Simulation summary

- AuCu3Li4 (space group P4/mmm): r2SCAN meta-GGA min. optical phonon freq. at Γ (imag. as negative) 73.26 cm⁻¹
- MnSn4 (space group Im-3m): HSE06 hybrid DFT average volume per atom 26 Å³/atom
- Na4SeS (space group P4/mmm): DFT (PBEsol) average κL at room temperature 3.555 W/m·K, lattice thermal conductivity perpendicular to the c axis at room temperature 3.639 W/m·K, κph ∥ c at room temperature 3.389 W/m·K, average κL at room temperature (isotopically pure) 3.582 W/m·K
- MgLaRhSi2 (space group I-4m2): DFT (PBEsol) ΔEf -0.8 eV/atom
- Mg3Pd2PtGa3 (space group P-62m): DFT (PBEsol) min. optical phonon freq. at Γ (imag. as negative) 93.41 cm⁻¹
- Ta2Cu3IrAl2 (space group P4mm), using the Ta2Ru3IrAl2 cell parameters: BEEF-vdW density of states N(E) averaged over approximately EF ± 0.2 eV 0.630 states/eV per atom
- orthorhombic Bi2SiO5 (space group Cmc2_1), sheared by +2.4% between the [001] and [010] axes: DD-RSH-CAM+SOC calculated band gap 4.7 eV
- SrPdAl3 (space group I4mm): DFT (PBEsol) elastic stiffness coefficient c33 119.8 GPa, elastic stiffness coefficient c44 42.03 GPa, Poisson's ratio (Hill) 0.285, vL (polycrystal) 5.271 km s⁻¹, vt (polycrystal) 2.890 km s⁻¹, Debye temperature from elastic constants 350.5 K
- KInH2F4 (space group I422): vdW-DF2 compression modulus 31 GPa
- CuGeP2 (space group I-42d): HSE06 hybrid DFT ΔEf 0.0 eV/atom
- La2CCl2 (space group P-3m1), using the Gd2CCl2 cell parameters: rVV10 ⟨dNN⟩ 2.741 Å, average of the 6 shortest interatomic distances from the La site 2.763 Å
- HfTi2Ru (space group P4/mmm): rev-vdW-DF2 density of states N(E) averaged over approximately EF ± 0.2 eV 1.072 states/eV per atom, average Fermi velocity 3.121 10⁵ m/s
- Nb4Au3 (space group P6/mmm): HISS average volume per atom 18 Å³/atom
- MgLaCo2P2 (space group P-3m1): PET-OMat-S (machine-learned potential) average volume per atom 16 Å³/atom
- CsInBr2 (space group R-3m): HSE06 hybrid DFT calculated minimum direct band gap 3.701 eV
- LaHBrI (space group R3m): r²SCAN+D3(BJ) average volume per atom 28 Å³/atom
- ordered Hf0.5Ti0.5SiC2 (space group P3m1): r²SCAN+D3(BJ) directional harmonic mean hole mass ⟨1/mh*⟩⁻¹ 1.557 m_e
- ordered In0.5Al0.25Ga0.25S (space group I-42m): BEEF-vdW (remark: without LO-TO splitting) maximum zone-center phonon frequency (no LO-TO splitting) 436 cm⁻¹
- ordered PtSi0.5Ge1.5 (space group P3m1): optB88-vdW ΔEf -0.1 eV/atom
- SrCuBr4 (space group I4/mcm): DFT-LDA density of states N(E) averaged over approximately EF ± 0.4 eV 0.447 states/eV per atom, largest atomic spin magnetic moment 0.001 Bohr magnetons
- ordered InAs0.25P0.75 (space group Cm): DFT (PBEsol) min. optical phonon freq. at Γ (imag. as negative) 44.61 cm⁻¹
- ordered BaSe0.75Te0.25 (space group I4/mmm): r2SCAN meta-GGA (remark: without LO-TO splitting) maximum zone-center phonon frequency (no LO-TO splitting) 130 cm⁻¹
- Pb2CdO2Cl2 (space group C2/m): DD-RSH-CAM calculated band gap 4.1 eV
- ordered Mg0.5Cd0.5Te (space group Cm): DFT-LDA calculated band gap 1.4 eV